Simulation summary

[DFT (r2SCAN)] UPAs(100) slab (space group P4/nmm), 7.6 Å thick: net magnetic moment μ = 0.5 Bohr magnetons per atom
[DFT (r2SCAN)] ZrTaN3 (space group Pnma), Ge atom occupying a Ta lattice site, 1/8 substitution: M_tot per cell = 1 μ_B, largest local spin magnetic moment μ_spin = 0.602 μ_B
[DFT (PBEsol)] MoFe4(100) slab (space group I4/m), 9.6 Å thick: calculated band gap E_g = 0.0 eV
[DFT (r2SCAN)] NbIr2Cu(100) slab (space group I4/mmm), 7.9 Å thick: electron work function = 4.6 eV